Calculated properties

HSE06 run on LaZrNi2Ge2 (P-3m1), (11-20) surface, 8.3 Å film finished: work function φ = 3.90 eV
MS-PBEl run on Ga3NAsSb (Imm2, no. 44), (010) surface plane, 3.9 Å thick film (remark: doubtful) finished: work function φ = 4.00 eV
r2SCAN run on Co3PtCu3 (R3m), (11-20) surface, 6.4 Å film finished: work function φ = 4.56 eV
HSE12 run on ordered Fe2Ga0.5Al2.5 (P4/mmm, no. 123), (110) surface plane, 8.2 Å thick film (remark: doubtful) finished: work function φ = 4.30 eV
PBEsol run on TiMo11 (Cmmm), (010) surface, 19.9 Å film finished: work function φ = 4.69 eV
vdW-DF2 run on barium manganese iron phosphide (BaMnFeP2), thin (100)-oriented layer, thickness ≈ 8 Å, V substituted for the outermost Mn finished: work function φ = 3.41 eV
r2SCAN run on silver copper gallium sulfide (AgCu2GaS4) (Pmn21, no. 31), (110) surface plane, 9.7 Å thick film finished: work function φ = 5.93 eV
PBEsol run on RhPtPd4, (001) film, about 13 Å thick (on the ordered crystal's own axes) finished: work function φ = 5.01 eV
r2SCAN run on Hf-Pd-In compound HfPd5In4 (P4/mmm, no. 123), (110) surface plane, 9.4 Å thick film finished: work function φ = 4.40 eV
rVV10 run on Sc-Nb-Zn compound Sc2NbZn (P4/mmm, no. 123), (110) surface plane, 4.3 Å thick film finished: work function φ = 3.81 eV
r2SCAN+SOC run on strontium platinum copper arsenide (SrPtCuAs2) (P4/nmm, no. 129), (100) surface plane, 6.5 Å thick film finished: work function φ = 4.08 eV
r2SCAN run on Hf3O (P6322), (11-20) surface, 13.8 Å film finished: work function φ = 3.44 eV
TASK run on Zr3CoNi2Al3, (10-10) film, about 12 Å thick (on the ordered crystal's own axes), with Pt for the outermost Ni finished: work function φ = 3.44 eV
HSE06+D3(BJ) run on tantalum telluride (Ta2Te3) (C2/m, no. 12), nanosheet, 1 monolayer finished: work function φ = 4.80 eV
HSE06 run on uranium molybdenum carbide (UMoC2) (Pnma, no. 62), (001) surface plane, 11.0 Å thick film finished: work function φ = 4.97 eV
HISS run on Ba-Mg-Ag compound Ba4Mg3Ag (P4/mmm, no. 123), (110) surface plane, 8.9 Å thick film finished: work function φ = 2.50 eV
r2SCAN run on V4Ru3Co (P4/mmm), (110) surface, 6.3 Å film (remark: doubtful) finished: work function φ = 4.67 eV
v2-sregTM run on Ba-In-Bi compound BaIn4Bi2 (P42/mnm, no. 136), (100) surface plane, 9.1 Å thick film finished: work function φ = 3.90 eV
SOGGA run on Y-Cu compound Y3Cu (P4/mmm, no. 123), (110) surface plane, 12.2 Å thick film finished: work function φ = 2.92 eV
HISS run on RuRh (P-3m1), (10-10) surface, 9.3 Å film finished: work function φ = 4.79 eV
WC run on CoCu3Al6 (P3m1), (11-20) surface, 4.1 Å film finished: work function φ = 4.43 eV
BEEF-vdW run on cobalt platinum selenide (CoPtSe4), Ga replacing Co in a sheet, 1/6 substitution finished: work function φ = 5.81 eV
PBEsol run on hafnium antimonide (Hf3Sb) (I-4, no. 82), (110) surface plane, 15.7 Å thick film finished: work function φ = 3.64 eV
SOGGA run on Y4RhNi (C2/c), (001) surface, 7.6 Å film finished: work function φ = 3.24 eV